DFT results

Formula, Space group, System, Method, Remark, Calculated largest spacing between adjacent energy levels near the Fermi level [eV], Calculated HOMO-LUMO gap [eV]
ordered W0.75Mo0.25S0.5Se1.5, P-6m2, -, HSE06+D3(BJ), -, 1.052, 1.052
Na2CdSnO4 (sodium cadmium tin oxide), P2/m, "neutral antisite tin on the cadmium sublattice (Sn_Cd), cell size N_atoms = 32", r2SCAN+D3(BJ), -, 1.660, 0.000
YScAlInN4, P2/m, "neutral scandium monovacancy (V_Sc), cell size N_atoms = 32", rSCAN, -, 1.490, 0.000
ordered ReS0.5Se0.5Te, -, "arsenic dopant on a sulfur site (As_S) in a sheet, 1-in-6 replacement", HSE06, doubtful: the cell isn't fully relaxed, 1.272, 0.000